DFT results

DFT (r2SCAN) gives F at a vacancy trap on the Co sublattice of CoSi₂ (Fm3̄m, No. 225) (F next to 2 Si) (remark: not checked against measurements) a binding energy of interstitial F to the vacancy (positive if they attract, without zero-point energy) of 1.26 eV and a binding energy of interstitial F to the vacancy (positive if they attract, with zero-point energy) of 1.26 eV.